When gaseous WH2 (name: tungsten dihydride) is calculated with ωB97M-V//ωB97X-D3(BJ) (remark: spin-contaminated), the anion relaxation energy (E_relaxed − E_neutral geometry) is -0.19 eV.
When bis(ethylcyclopentadienyl)ruthenium adsorbed on a full inhibitor layer of ethanol (bound by EtOH + OH* → C2H5O* + H2O; 5.4 per nm²) on amorphous Al2O3 film surface with an areal OH density of 7.2/nm² (slab cell with a surface area of 1.11 nm²) is calculated with ωB97M-V//r²SCAN+rVV10 (remark: not checked against measurements; one patch of a glass that a learned potential made; the slab has a lower form), the molecular adsorption energy (negative if bound) is -0.90 eV.
We ran PBE0-D3(BJ)//ωB97X-D3(BJ) on dissociative electron attachment to gas-phase SiBrI2 yielding Br⁻ and SiI2 (remark: not checked against measurements) and found that its E_th (thermochemical, 0 K) is -0.81 eV.
When an O vacancy holding one H (charge 0; as H on metal; the missing O was bonded to 2 Ga and 1 Zn; nearest metals Ga at 1.8 Å, Zn at 2.0 Å, Ga at 2.9 Å, Zn at 3.0 Å and Zn at 3.1 Å) in amorphous Ga-Zn oxide (Ga:Zn = 1:1) is calculated with HSE06 hybrid DFT (remark: not checked against measurements; a learned potential made the glass), the excess energy over the mean of the next higher and next lower charge states (positive means never the ground state) is 0.84 eV.
When an O atom (bonded to 3 Ga; 2.71 Å from the defect) at interstitial H (charge +1; as a hydroxyl; nearest metals Ga at 2.4 Å, Zn at 2.5 Å, Ga at 2.9 Å, In at 3.0 Å and In at 3.0 Å) in amorphous In-Ga-Zn oxide (In:Ga:Zn = 1:3:2) is calculated with HSE06 on r²SCAN geometries (remark: such values missed their lab check; a learned potential made the glass), the ¹⁷O quadrupole coupling constant (C_Q) is 6.27 MHz.
When an isolated pair of neutral Li and Mo atoms (lowest electronic state found, relative to the separate atoms) is calculated with scalar-relativistic r²SCAN (remark: not checked against measurements), the V(r = 1.4 Å) is 6.329 eV, the V(r = 1.5 Å) is 4.704 eV, the V(r = 1.6 Å) is 3.448 eV, the V(r = 1.8 Å) is 1.638 eV, the V(r = 2 Å) is 0.522 eV and the V(r = 2.2 Å) is -0.152 eV.
When one Xe atom in a-SiN:H with 20 at.% H (Si44N62H26 model) is calculated with PBE0-D3(BJ) on r²SCAN+rVV10 geometries (remark: not checked against measurements; the glass is a bond-switching model; in some cells counted from a lower form of the glass), the diffusion energy barrier ΔE_diff (top of the easiest pathway through the glass, with the lowest-energy site as zero), median value for 5 cells is 4.37 eV.
We ran rev-vdW-DF2 on the dissociation step CO(a) → C(a) + O(a) on Rh(111) with a pre-existing adlayer of 4.0 C atoms per nm² (lateral cell area: 1.01 nm²) (remark: not checked against measurements) and found that its energy change of the surface reaction, each species adsorbed on its own is 1.68 eV.
When the fragmentation of adsorbed Mo(CO)6 into Mo(CO)5 and CO adspecies on Si-terminated Mo3Si(110) is calculated with RPBE//rev-vdW-DF2, the energy of the activated complex relative to the reactant in the gas phase is 2.02 eV.
We ran DFT-LDA on the polar Pca2₁ phase of HfO2 with 3.12 cat.% Ca and compensating vacancies on 1.56% of O sites ((001) film, equibiaxial strain -2%, one SQS realization, cell contents Hf31CaO63) (remark: not checked against measurements) and found that its mean static dielectric constant at fixed strain is 19.9, its static dielectric constant perpendicular to the film plane at constant strain is 21.0, its orientationally averaged ε_∞ is 5.11, its static dielectric constant along the long a axis at fixed strain is 17.7, its clamped static relative permittivity along b is 20.9 and its ε_cc(0) at fixed strain, c being the polar axis is 21.0.
We ran r2SCAN meta-GGA on F on C's site in 4H-SiC (space group P63mc) (4H polytype, hexagonal (h) C site, neutral, 1 unpaired electron, F relaxed off the site) (remark: rough, as a distortion around the defect is nearly unstable) and found that its smallest eigenvalue of the on-site force-constant matrix of F is 2.3 eV/Å², its on-site IFC of F (intermediate axis) is 6.5 eV/Å² and its on-site force constant of F along the stiffest direction is 19.7 eV/Å².
We ran r²SCAN+rVV10 on one N2 molecule in Ta2O5 glass (at rest in the lowest-energy site of one cell, centered 2.46 Å from the nearest atom of the pristine glass, shortest contact N–O 2.53 Å) (remark: a learned potential made the glass) and found that its molecular Bader charge is -0.05 e, its molecular bond length d is 1.112 angstrom, its maximum atomic displacement of the glass is 0.31 angstrom and its ΔE_strain of the amorphous host is 0.17 eV.
When an Al–C defect pair (AlSi–CSi) in alpha-quartz silica (space group #154) (charge 0, spin 1/2, about C1 symmetry, nucleus: O with 2 Si at 1.61 to 1.62 Å, 2.53 Å from the atom with the most spin) is calculated with HSE06 hybrid DFT, the a_iso(¹⁷O) is -14.8 MHz, the ¹⁷O axial hyperfine parameter b with A∥ = a + 2b is -7.96 MHz, the electric quadrupole interaction constant eQV_zz/h of O-17 is -5.02 MHz, the EFG asymmetry parameter η is 0.18, the atomic spin population (Voronoi partitioning) is 0.041 electrons and the s-projected spin magnetization within the atom's PAW sphere is 0.002 electrons.
When the etch step (*Ge)2SiF2 + F(g) → (*Ge)SiF3 + *Ge• (F• breaking the Si-Ge back bond, from the Si side; once the site has reacted with 1 F2; Ge in place of three of the site's Si neighbours) on Si(100)-(2×1):F with one F on each dimer atom (A = 1.18 nm² per surface cell) is calculated with RPBE//r²SCAN+rVV10 (remark: r2SCAN+rVV10 missed its lab check on barriers; a barrierless path may exist; its electronic state is in doubt; semilocal DFT tends to lower or remove radicals' barriers; the path was followed in a higher electronic state; the saddle covers only a later part of the step), the activation energy from the initial state is 0.00 eV and the TS energy relative to separated reactants is -3.19 eV.
We ran r2SCAN meta-GGA on an O atom (bonded to 3 In; 3.23 Å from the defect) at an O vacancy holding one H (charge -1; as H on metal; the missing O was bonded to 2 In, 1 Ga and 1 Zn; nearest metals Zn at 2.1 Å, Ga at 2.2 Å, In at 2.6 Å, Ga at 3.2 Å and In at 3.2 Å) in amorphous InGaZnO4 of low density (4.75 g/cm³) (remark: not checked against measurements; a learned potential made the glass; it may ionize in a larger cell; metals trap two of the electrons, and in HSE06 such forms are almost never as stable as charge +1; includes a lasting rearrangement of the glass; without the cell's charged background, about 0.2 eV higher per unit of positive charge; with the core hole its sign may differ) and found that its initial-state ΔBE(O 1s) vs. the O mean in the defect-free film is 0.11 eV and its initial-state O 1s core-level shift (CLS) from the same atom's binding energy in the pristine structure is 0.18 eV.
We ran rev-vdW-DF2 on the reaction Co(Me-amd)2(g) + 2 SiH4(g) → CoSi2(s) + HMe-amd(g) + CH3NCNCH3(g) + 1/2 C2H4(g) + 4 H2(g) (HMe-amd: N,N'-dimethylacetamidine, Me-amd: N,N'-dimethylacetamidinate) (remark: this method missed its lab check, putting depositions too far uphill) and found that its electronic contribution to the reaction energy is -1.39 eV, its Gibbs free energy of reaction at 200 °C and 1 bar partial pressure of each gas is -3.51 eV, its Gibbs free energy of reaction at 300 °C and 1 bar partial pressure of each gas is -3.92 eV and its Gibbs free energy of reaction at 400 °C and 1 bar partial pressure of each gas is -4.33 eV.